First-principles data

When ZnO (wurtzite), Ca content 25% of cation sites ((0001)-oriented film at -2% biaxial strain, single Zn36Ca12O48 special quasirandom structure, lowest unconstrained polarization-switching path found for 48 formula units) is calculated with DFT (LDA) (remark: not checked against measurements), the switching barrier is 50.6 meV per formula unit.
We ran PBE0-D3(BJ)/SMD//B3LYP-D4 on water attack on cluster-modeled SiGe (Si(GeH3)(OH)2-GeH3) with Si-Ge bond rupture in aqueous solution (in water alone, 1 additional explicit solvent water, direct route with no adduct) (remark: this method missed its lab check; the change with temperature is unreliable; ωB97M-V's barriers for Ge and SiGe are far above those from measured etch rates) and found that its log10 of the Eyring rate per bond in s⁻¹ (80 °C, in pure water) is -1.5 and its log10 of the Eyring rate per bond in s⁻¹ (160 °C, in pure water) is -0.1.
We ran r²SCAN+rVV10 on rescaled r²SCAN geometries on the bound P–vacancy pair, with the vacancy on the Ta site, in TaSi2 (space group P6222, No. 180) (phosphorus with 7 Si and 2 Ta in its coordination shell) (remark: not checked against measurements) and found that its binding energy of interstitial P to the vacancy (positive if they attract, without zero-point energy) is 2.93 eV and its binding energy of interstitial P to the vacancy (positive if they attract, with zero-point energy from r2SCAN) is 2.96 eV.
We ran harmonic transition-state theory on optB88-vdW//rev-vdW-DF2 on the reaction Ir(C2H4)(Cp)* → Ir(C2H4)* + (Cp)* on Ir(100) (remark: the same calculation in rev-vdW-DF2 missed its lab check on barriers) and found that its log10 of the backward rate constant in s⁻¹ (300 °C, per site at unit coverages) is 0.1.
We ran optB86b-vdW on r²SCAN geometries on Pd impurity in Ni3Si (space group Pm-3m, No. 221) (rich limits from the elemental reference phases or the onset of spontaneous vacancy formation, neglecting secondary compound phases) (remark: not checked against measurements) and found that its equilibrium activation energy of diffusion as an interstitial, from its most stable site (Ni-rich) is 4.40 eV and its equilibrium activation energy of diffusion as an interstitial, from its most stable site (Si-rich) is 5.00 eV.
We ran rev-vdW-DF2 on an ordered monolayer of the alcohol C4H10O (R-OH → RO* + ½ H2, R = butyl) on bare Mo(110) (4.77 molecules per nm², 1 per cell) (remark: this kind of calculation missed its lab check; such changes were mostly too negative) and found that its change in work function on coating is -2.12 eV.
When the reaction O-AlMe(OiPr)* + O3 → O-AlMe(OCMe2-OOOH)* (oxidant's insertion; following O-H* + AlMe2(OiPr) → O-AlMe(OiPr)* + CH4; the grafted Al is bonded to one O and one OH of the surface) on hydroxylated α-Al2O3(0001) surface (15.3 bridging OH nm⁻²) (1.37 nm² slab cell) is calculated with RPBE//r²SCAN+rVV10 (remark: not checked against measurements; a barrierless path may exist; a higher saddle may lie on the way; a lower path may exist; a spin crossing wasn't calculated; an electron probably moves on adsorption; its electronic state is in doubt; one determinant describes ozone poorly; the surface has already gained unpaired spins), the activation barrier (from the adsorbed state) is 0.41 eV.
We ran r²SCAN on HSE06 geometries on Ir replacing Si in zinc-blende Si0.5Ge0.5 (an ordered alloy, charge 0, spin 1/2, about C3v symmetry, nucleus: Ge with 1 Ir at 2.39 Å and 3 Si at 2.39 Å, 2.39 Å from the atom with the most spin) (remark: rough, as it's sensitive to the k-mesh; the isotropic part lacks core polarization) and found that its isotropic ⁷³Ge hyperfine coupling a is -27.4 MHz and its axial ⁷³Ge hyperfine coupling b (A∥ = a + 2b) is -7.83 MHz.
When the 90 O atoms in non-crystalline Ga-Zn oxide of metal composition Ga:Zn = 1:1 (pristine, quenched model 5) is calculated with DFT (r2SCAN) (remark: not checked against measurements; a learned potential made the glass), the standard deviation over atoms of the initial-state O 1s shift is 0.36 eV, the lowest initial-state O 1s binding-energy shift (relative to their mean) is -0.73 eV and the highest initial-state O 1s binding-energy shift (relative to their mean) is 1.25 eV.
When a shorted capacitor of polar (Pca21) Hf0.5Zr0.5O2 (001) between W(110) electrodes (8 cation planes thick, ordered alloy, bcc W strained to fit the film, abrupt single-domain model, polarization counted from cubic fluorite, polarized from bottom to top, with one added H atom between cation planes 7 and 8 from the bottom, one per 79 Å², neutral cell, planes counted from the interface that the polarization points away from) is calculated with r²SCAN+rVV10 (remark: not checked against measurements), the density of states at the Fermi level in cation plane 1 is 0.10 per eV per cation, the density of states at the Fermi level in cation plane 2 is 0.0057 per eV per cation, the density of states at the Fermi level in cation plane 3 is 0.00031 per eV per cation, the density of states at the Fermi level in cation plane 4 is 2.5e-05 per eV per cation, the density of states at the Fermi level in cation plane 5 is 5.3e-05 per eV per cation and the density of states at the Fermi level in cation plane 6 is 0.00061 per eV per cation.
We ran hybrid DFT (HSE06) on interstitial O near the interface of Al2O3 on Ge(001) (0.6 Å into the Ge from interface 2, the lower (001) face of Ge against Al2O3, bonded to 2 Ge at charge 0, bonded to 1 Al + 2 Ge at charge -2) (remark: one site in one model) and found that its net spin moment (charge state -2) is 0.00 μB, its length of the O atom's shortest bond, to Ge (charge state -2) is 1.851 Å and its intrinsic atomic orbital (IAO) charge of the O atom (charge state -2) is -0.86 e.
When perovskite PbTiO3 ((111) film at 0% biaxial strain, space group Cm) is calculated with DFT (LDA) (remark: not checked against measurements), the strain energy relative to the stress-free cell is 12.3 meV per formula unit and the mean in-plane stress (positive if tensile) is 1.2 GPa.
We ran PBEsol ΔSCF on r²SCAN+rVV10 geometries on an N atom (bonded to 2 C and Zr) of intact adsorbed ZrCp(NMe2)3 on bare monoclinic HfO2(-111) (coverage 0.76 per nm²) (remark: its lab check passed, but had no case like this) and found that its core-level N 1s binding energy (from the vacuum level of the adsorbate-free surface, calibrated to one measured line) is 402.70 eV.
We ran DFT (r2SCAN) on copper interstitial at the P-core 90-degree Shockley partial in InP (space group F-43m, No. 216) (Burgers vector 1/6⟨112⟩, line along ⟨110⟩, glide plane (111), core structure: glide set, with the double-period reconstruction, one defect per 16.7 Å of line) and found that its distance from Cu to its nearest atom (at the core, charge -1) is 2.15 Å, its Löwdin charge of Cu (at the core, charge -1) is 0.69 e, its distance of its best site from the core's centre (charge -1) is 1.1 Å and its excess Voronoi volume of its best site in the clean core (charge -1) is -0.2 %.
When Si (Fd-3m) doped with 0.781 at.% substitutional O (3.9×10²⁰ cm⁻³) (ordered neutral dopants, lattice constants fixed at pristine r2SCAN values, dopant site symmetry mm2, SOC neglected) is calculated with LAK on r²SCAN geometries (remark: not checked against measurements), the dopant scattering potential for electrons (rms matrix element times cell volume, between states 0.58 Å⁻¹ apart and 0.04 eV from the band edge) is 76 eV Å³.
We ran r²SCAN on r²SCAN+rVV10 geometries on a C atom (in C6H7; bonded to 3 C, and to Al of the surface) of reacted Pt(MeCp)Me3 (split into C3H9Pt (on Al) and C6H7 (on Al)) on clean Al(111) surface (surface coverage 0.91 nm⁻²) (remark: other products may be lower; a charge-transfer final state, so the main line may lie higher) and found that its Bader charge of C (with the core hole, counting its charge) is -1.30 e and its adsorbate's gain of Bader electrons with the core hole (which overstates the charge transfer) is 0.60.
When an ordered monolayer of the thiol C2H6S (R-SH → RS* + ½ H2, R = ethyl) on pristine RuAl(110) (coverage 3.99 molecules nm⁻², 1 per surface cell) is calculated with rev-vdW-DF2 (remark: r2SCAN+rVV10's magnetism here may be an artefact), the mean number of bonds to the surface is 2 per molecule and the mean bond length from the molecule's S to the surface's Ru is 2.34 Å.
We ran ωB97M-V/SMD//B3LYP-D4 on the third transition state in the aqueous cleavage of the Si-N bond of Si(NH2)2-NH in the ring Si(NH2)2NH(SiH2NH)3 (a cluster model of silicon nitride) by HF with H3O⁺ (3 further explicit waters, etchant at 1 mol/L, its parts already together, associative path; at this point: 3 H transfers) and found that its Si-N Wiberg bond order (bond to the leaving group) is 0.66, its intrinsic atomic orbital charge on the central Si is 1.74 e and its intrinsic atomic orbital charge on the leaving N is -1.12 e.
When Cl_N at the Σ5 (210)[001] symmetrical tilt grain boundary in B1 TiN (1 solute atom per 0.80 nm²) is calculated with RPBE (remark: not checked against measurements), the Rice-Wang change in the work of separation per solute atom (negative if embrittling) (solute at its most stable site on either fracture surface) is -2.47 eV.
When Pd replacing Ta in ferroelectric LiTaO3 (space group R3c, No. 161) (dopant-favourable growth limit, (Δμ_Pd, Δμ_Ta) = (-0.08, -8.51) eV with respect to the elements) is calculated with r²SCAN with HSE06 band edges (remark: not checked against measurements), the formation energy with Fermi level at valence band top (charge +2) is 0.74 eV, the formation energy with Fermi level at valence band top (charge +1) is 1.81 eV, the formation energy with Fermi level at valence band top (charge -1) is 4.42 eV, the formation energy with Fermi level at valence band top (charge -2) is 7.68 eV, the formation energy with Fermi level at valence band top (charge -3) is 11.12 eV and the formation energy with Fermi level at valence band top (charge -4) is 15.94 eV.
When the reaction SiI* + H* → HI* + Si* on Si/Ti-terminated Ti5Si3(0001) is calculated with optB88-vdW//rev-vdW-DF2 (remark: the same calculation in rev-vdW-DF2 missed its lab check; the program warned about an electronic state; a much lower path may exist; the path's real top is probably higher; only an estimate, as no saddle converged), the activation barrier from the separately adsorbed reactants is 2.62 eV.
We ran r²SCAN on r²SCAN+rVV10 geometries on a C atom (in C5H5Ni; bonded to H, 2 C and Ni; one of 5 alike) of the adsorbed product of the step Si-H* + NiCp2 → Si-Ni(C5H5)* + CpH on hydrogen-passivated Si(100)-2×1 surface with a single H on every dimer atom (surface coverage 0.85 nm⁻²) (remark: the product may have lower forms) and found that its Bader charge of C (ground state) is -0.15 e and its range of the initial-state C 1s shifts over the like atoms (highest less lowest) is 0.42 eV.
When Cu replacing Zn paired with Li in an interstitial position in zincite (ZnO) (charge +1, spin 1/2, about C1 symmetry, nucleus: O with 1 Cu at 1.96 Å and 3 Zn at 2.00 to 2.02 Å, 1.96 Å from the atom with the most spin) is calculated with r²SCAN on HSE06 geometries, the quadrupole coupling eQVzz/h of ¹⁷O is -2.29 MHz and the net spin on the atom (in its Voronoi cell) is 0.100 electrons.
We ran optB86b-vdW on r²SCAN geometries on Sb diffusion via vacancies in WC (space group P-6m2, No. 187) (substituting for C, as a complex with a vacant C site) (remark: not checked against measurements) and found that its solute-vacancy binding energy (positive if they attract) is 0.23 eV.
We ran r²SCAN on r²SCAN+rVV10 geometries on a C atom (bonded to O and Mo, and to N of the surface; C-O 1.29 Å, C-Mo 2.20 Å, C-surface N 1.44 Å) of intact adsorbed Mo(CO)6 on bare AlN(10-10) (coverage 1.08 per nm²) (remark: a bond of the surface opens; less sure, as electrons probably drifted into a level that the hole pulls down) and found that its Bader charge of C (with the core hole, counting its charge) is 0.07 e and its adsorbate's gain of Bader electrons with the core hole (which overstates the charge transfer) is 0.73.
When a single Mg adatom at a close-packed step on vicinal Pt(100) is calculated with transition-state theory on PBEsol with r²SCAN+rVV10's prefactor (remark: the same calculation in r2SCAN+rVV10 missed its lab check on barriers; the prefactor is assumed, and may be tenfold off), the rate per path of descending the step by exchange (25 °C) is 1e-08 s⁻¹, the rate per path of descending the step by exchange (100 °C) is 0.00015 s⁻¹, the rate per path of descending the step by exchange (250 °C) is 8.4 s⁻¹ and the rate per path of descending the step by exchange (400 °C) is 3600 s⁻¹.
We ran PBEsol on r²SCAN+rVV10 geometries on a tetragonal P4mm PbTiO3(001) ferroelectric capacitor with Rh(001) electrodes under short-circuit boundary conditions (16 cation planes, TiO2/PbO terminated (bottom/top), fcc Rh electrodes strained to the film, abrupt monodomain model, P pointing toward the top interface) (remark: the same calculation in HSE06 missed its lab check) and found that its electron barrier (interface that the polarization points away from) is 0.70 eV, its electron barrier (interface that the polarization points toward) is 0.73 eV, its hole barrier (interface that the polarization points away from) is 0.99 eV and its hole barrier (interface that the polarization points toward) is 0.97 eV.
We ran LAK on r²SCAN+rVV10 geometries on 2H-WS2 (space group P63/mmc) with Se replacing 1% of the S atoms (3.7×10²⁰ cm⁻³) (layered bulk, neutral dopants in a periodic supercell, undoped r2SCAN+rVV10 lattice parameters, without SOC) (remark: not checked against measurements) and found that its shift of the valence band edge on doping (aligned at the host's cores) is -0.001 eV, its spectral weight kept by the valence band edge is 100 %, its share of the valence band edge on Se is 0.2 %, its shift of the conduction band edge on doping (aligned at the host's cores) is -0.004 eV, its spectral weight kept by the conduction band edge is 100 % and its share of the conduction band edge on Se is 0.4 %.
We ran TASK on r²SCAN geometries on InAlP2 (P-4m2) with Si on 3.12% of the Al sites (3.4×10²⁰ cm⁻³) (ordered alloy, periodic array of neutral dopants, at the undoped r2SCAN lattice, no spin-orbit coupling) (remark: the same calculation in HSE06 missed its lab check; the band edge that is followed isn't the host's outermost in this method) and found that its calculated change in the band gap on doping (between the host-like band edges) is -0.064 eV.
When an O vacancy with added 2 H (charge 0; 0.8 Å into the amorphous Al2O3 from the interface; nearest its centre are H at 0.7 Å, H at 1.2 Å and Al at 1.7 Å) in a stack of amorphous SiO2 with an amorphous Al2O3 overlayer is calculated with PBEsol on HSE06 geometries (remark: atoms' shifts narrowly missed their lab check; one small model of the interface), the initial-state Al 2p binding-energy shift caused by the defect (one atom 3.5 Å from the defect's centre, the lower in value of 2 sorts there) is 0.11 eV, the initial-state Al 2p binding-energy shift caused by the defect (one atom 3.5 Å from the defect's centre, the higher in value of 2 sorts there) is 0.19 eV, the initial-state O 1s binding-energy shift caused by the defect (one atom 3.5 Å from the defect's centre) is -0.06 eV, the initial-state O 1s binding-energy shift caused by the defect (one atom 3.9 Å from the defect's centre) is 0.09 eV, the initial-state O 1s binding-energy shift caused by the defect (one atom 4.0 Å from the defect's centre) is 0.15 eV and the initial-state Al 2p binding-energy shift caused by the defect (one atom 4.1 Å from the defect's centre) is 0.11 eV.
When V_O + N near the interface of a-SiO2 on a-InGaZnO4 (at a depth of 2.2 Å in amorphous InGaZnO4 from interface 1) is calculated with TASK (remark: one site in one model; shallow levels aren't counted; the passivant doesn't stay bonded at the defect; a nearby site is lower; a lower state of another sort isn't counted; includes a wider rearrangement of the stack; a more oxidized form may be more stable), the stable charge with the Fermi level at the VBM of amorphous InGaZnO4 is 5 e.
When the reaction Hf(NH2)Br4* → HfBr4* + NH2* on Hf/N-terminated HfN(100) is calculated with rev-vdW-DF2, the Hf-N distance in the transition state (breaking bond) is 2.96 Å, the magnitude of the transition state's imaginary frequency (rigid slab) is 181 cm-1, the net Bader charge on the adsorbate in the transition state is -1.30 e and the zero-point correction to the forward barrier is -0.01 eV.